Simulation summary

Crystal & Symmetry & Case & Theory & Remark & Result \\
\hline
hexagonal Rh$_{6}$ScAs$_{4}$ & P$\bar{6}$m2 & silicon replacing arsenic (SiAs) (9-fold site), site fraction 1/12 & DFT (r2SCAN) & - & cell length a 7.187 angstrom; lattice parameter c 3.715 angstrom; average distance from the dopant site to its 9 nearest neighbors 2.487 angstrom; volume change per atom -0.742 % \\
orthorhombic NiB & Cmcm & gallium replacing nickel (GaNi), site fraction 1/12 & DFT (r2SCAN) & - & cell length a 2.982 angstrom; unit cell dimension b 7.342 angstrom; lattice parameter c 2.971 angstrom; average distance from the dopant site to its 7 nearest neighbors 2.254 angstrom; volume change per atom 2.984 % \\
PbTi3O7 & P21/m & Ag substituting for Pb, 1 in 4 & hybrid DFT (HSE06) & - & cell length a 6.571 angstrom; unit cell dimension b 3.754 angstrom; lattice parameter c 10.80 angstrom; average distance from the dopant site to its 5 nearest neighbors 2.270 angstrom; volume change per atom -0.735 % \\
HfSnO4 & Cmmm & - & DFT (r2SCAN) & - & cell length a 6.779 angstrom; unit cell dimension b 6.831 angstrom; lattice parameter c 3.201 angstrom \\
tetragonal ErNaCs$_{2}$F$_{6}$ & I4/mmm & potassium replacing cesium (KCs), site fraction 1/6 & DFT (PBEsol) & not the ground state & cell length a 6.333 angstrom; lattice parameter c 8.958 angstrom; average distance from the dopant site to its 12 nearest neighbors 3.127 angstrom; volume change per atom -1.200 % \\
Fe5Si3 & P63/mcm & Be substituting for Si, 1 in 12 & DFT (r2SCAN) & - & cell length a 6.709 angstrom; lattice parameter c 4.642 angstrom; average distance from the dopant site to its 11 nearest neighbors 2.415 angstrom; volume change per atom -0.417 % \\
ThCr2Si2-type Co$_{2}$LaP$_{2}$ & - & nickel replacing cobalt (NiCo), x_Ni = 10% & DFT (PBEsol) & - & cell length a 3.743 angstrom; lattice parameter c 11.00 angstrom; average distance from the dopant site to its 4 nearest neighbors 2.228 angstrom; volume change per atom 0.207 % \\
orthorhombic GaAgSTe & I2$_{1}$2$_{1}$2$_{1}$ & - & hybrid DFT (HSE06) & - & cell length a 5.916 angstrom; unit cell dimension b 6.284 angstrom; lattice parameter c 11.19 angstrom; density 5.386 g/cm3; mean NN distance 2.472 angstrom; Ga–neighbour distance averaged over the 4 closest atoms 2.461 angstrom \\